DFT results

With r²SCAN, we obtain for Ag2CuSn (Pmm2, #25) (remark: doubtful: it includes the strain energy of another functional's geometry) a formation energy per atom of 0.08 eV atom⁻¹. With GGA-PBEsol, we obtain for barium nickel tantalate (P-3m1, #164) a net spin moment of 0.13 μ_B/atom. Calculations on WMoSe3Te (P3m1) (-0.75% uniaxial strain along [1-100]) with PET-OMat-S+D3(BJ) (machine-learned potential) yield a mean atomic volume of 20.8 Å3/atom. Calculations on Al2Ir (P4/mmm, #123) (+1.5% uniaxial strain along [110], other dimensions held) with GGA-PBEsol yield an average distance from each atom to its closest neighbor of 2.561 Å, a shortest bond length from Al to its first coordination sphere of 2.561 Å and a largest Al–ligand distance in the first coordination shell of 3.056 Å.